Calculated properties

Ca₂AlF₇ (calcium aluminum fluoride) (Pnma) was studied in r²SCAN+rVV10, where its enthalpy of formation equals -4.13 eV/atom.
Within PBEsol, LaIr₂Si₂ (lanthanum iridium silicide) (I4/mmm) is found to have an enthalpy of formation of -1.07 eV/atom.
Within r2SCAN, ZnGaSnSb3 (Imm2) is found to have an enthalpy of formation of -0.12 eV/atom.
intermetallic MgZr₂Cu (P4mm) was studied in r2SCAN, where its enthalpy of formation equals -0.07 eV/atom.